reaction IrCp(CO)2* → Ir(cyclo[CCHCHCHCH])(CO)2* + H* on Ir(111) precovered with 1.9 (Cp) per nm², simulation cell of 1.61 nm² in the surface plane by harmonic transition-state theory on RPBE//rev-vdW-DF2 (remark: an adsorbate's ring lies on the surface, and has nearly left its metal; the layer has a lower arrangement that the search missed; may be too fast, as any rise to the separated fragments isn't counted) → log10 of the forward rate constant in s⁻¹ (200 °C) 8.9, log10 of the forward rate constant in s⁻¹ (300 °C) 9.7, log10 of the forward rate constant in s⁻¹ (400 °C) 10.3
reaction Ru(Me-amd)2(CO)2* → Ru(CH3NC(CH3)NCH2)(Me-amd)(CO)2* + H* on Ru(0001) precovered with 7.5 O per nm², 1.59 nm² cell, Me-amd: N,N'-dimethylacetamidinate by harmonic transition-state theory on RPBE//rev-vdW-DF2 (remark: may be too fast, as any rise to the separated fragments isn't counted) → log10 of the reaction probability per collision from the gas (300 °C, if the layer doesn't block it) -25.5
MoI4 adsorbed on Mo(110) precovered with 23.2 B per nm², 1.12 nm² cell by RPBE//rev-vdW-DF2 (remark: the same calculation in rev-vdW-DF2 missed its lab check on clean surfaces) → adsorption energy (negative if bound) -2.05 eV
NF₃/GaAs(110) adsorption system with a bare substrate, coverage 0.74 per nm², reacted: split into NF (on As and Ga) and 2 × F (on Ga), 2 F-N bonds opened by ωB97M-V//r2SCAN+rVV10 (remark: the same calculation in r2SCAN+rVV10 missed its lab check; other products may be lower) → reactive adsorption energy from the gas (negative if exothermic) -3.81 eV
Ta2AlC in P63/mmc, interstitial N, most stable site, N next to 3 Al and 2 Ta, N taken from N2 gas by RPBE on rescaled r2SCAN geometries (remark: not checked against measurements) → solution energy (without zero-point energy) -0.94 eV, solution energy (with zero-point energy from r2SCAN) -0.90 eV
Co in Fm3̄m, Sᵢ migration, spin-polarized, FM order by r2SCAN on rescaled RPBE geometries (remark: not checked against measurements; this functional tends to overestimate metals' moments) → migration barrier for diffusion in three dimensions (without zero-point energy) 1.05 eV, migration barrier for diffusion in three dimensions (with zero-point energy from RPBE) 1.03 eV
regular Al–O bond near the Al₂O₃/As-terminated In₀.₅Ga₀.₅As(001) interface, 1.0 Å into the amorphous Al2O3 from interface 1, the upper As-terminated (001) face of In0.5Ga0.5As against Al2O3, total charge 0, reaction: Al-O + NH3 → Al-NH2 + H-O by RPBE (remark: one path at one site in one model; the bonds that change differ from those named; an end point may not be fully relaxed; not checked against measurements) → forward barrier 2.79 eV
carbon at an interstitial site near the interface of nitrided SiO₂ with the polar basal faces of 4H-SiC, 5.4 Å into the 4H-SiC from interface 2, the C face, (000-1), of 4H-SiC against nitrided SiO2, bonded to 1 C + 2 Si at charge +2, bonded to 4 Si at charge -2 by HSE06 hybrid DFT (remark: one site in one model; the defect moves or rebonds away from this site; its depth differs with its charge; this method missed its lab check) → effective correlation energy U (charge -1) 0.27 eV
densified a-SiO₂, reaction Si-O + HCl → Si-Cl + H-O of one molecule with one Si-O bond, single typical site: bond length 1.62 Å, Si under attack with 4 O neighbors, departing O with 2 Si neighbors and a bond angle of 137° by r2SCAN on r2SCAN+rVV10 geometries (remark: not checked against measurements; the glass is a bond-switching model) → energy of the molecule beside the bond before it reacts (relative to the free gas and the empty glass) 1.69 eV
reaction Ru(acac)2* → Ru(acac)* + acac* on Al-terminated RuAl(100) precovered with 7.4 Al per nm², 1.61 nm² cell, acac: acetylacetonate by RPBE//rev-vdW-DF2 (remark: this method puts whole depositions too far uphill; the surface itself rearranges) → reaction energy (each species adsorbed separately) -1.44 eV
C-type Y₂O₃, defect pair of Ge incorporated on the Y sublattice and interstitial O, charge +2, spin 1/2, on the Y site with 6 O at a mean 2.28 Å, about C1 symmetry, nucleus: Ge with 5 O at 1.80 to 1.97 Å, part of the defect, 3.09 Å from the atom with the most spin by r2SCAN on HSE06 geometries (remark: the isotropic part lacks core polarization) → isotropic ⁷³Ge hyperfine coupling a 1.83 MHz, axial ⁷³Ge hyperfine coupling b (A∥ = a + 2b) -0.08 MHz
bare Si0.5Ge0.5(100), with buckled dimers (p(2×2)), C atom (bonded to 2 H, C and S) of intact adsorbed EtSH, coverage 0.82 per nm² by r2SCAN on r2SCAN+rVV10 geometries (remark: one random arrangement of the alloy; less sure, as electrons probably drifted into a level that the hole pulls down) → Bader charge of C (with the core hole, counting its charge) -1.08 e, adsorbate's gain of Bader electrons with the core hole (which overstates the charge transfer) 0.34
NaCl-type GaN with 2.08% Li and 4.17% Ti substitution on the cation sublattice, cell and ions relaxed to zero stress, single Ga₄₅Ti₂LiN₄₈ SQS cell by HSE06 on r2SCAN+rVV10 geometries (remark: the same calculation in r2SCAN+rVV10 missed its lab check) → energy relative to the wurtzite phase 846.5 meV per formula unit
Si2 Ti1 in Cmcm, additional atom of antimony, Si-site kick-out, with the displaced Si kept in the cell by r2SCAN meta-GGA → magnetic moment of Sb 0 μB, relaxation volume 30.8 Å³, shortest Sb-Si distance 2.60 Å, shortest Sb-Ti distance 2.67 Å
beta-Ga₂O₃ in C2/m, defect pair of Ti incorporated on the Ga sublattice and a missing O atom, Ga site: 6-fold O coordination, mean distance 2.00 Å, O site: 3-fold Ga coordination, mean distance 1.87 Å, net moment 0 μB (q = +1) and 1 μB (q = 0) by HISS (remark: the pair isn't bound at some charges) → mass-weighted displacement ΔQ between the charge states (+1/0) 2.18 amu^½ Å, largest displacement of an atom between the charge states (+1/0) 0.15 Å
hydroxylated monoclinic HfO₂(1̄11) surface bearing 2.3 terminal OH and 2.3 bridging OH per nm², reaction O-H* + SiH4 → O-SiH3* + H2 (first ligand exchange), periodic cell with a 1.31 nm² cross section by HSE06-D3(BJ)//r2SCAN+rVV10 → computed gap of the thin slab with its surface states (before the step) 5.93 eV, highest occupied level of the slab (before the step, relative to vacuum) -7.75 eV, lowest unoccupied level of the slab (before the step, relative to vacuum) -1.82 eV, computed gap of the thin slab with its surface states (after the step, with any gaseous product gone) 5.91 eV, highest occupied level of the slab (after the step, with any gaseous product gone, relative to vacuum) -7.84 eV, lowest unoccupied level of the slab (after the step, with any gaseous product gone, relative to vacuum) -1.93 eV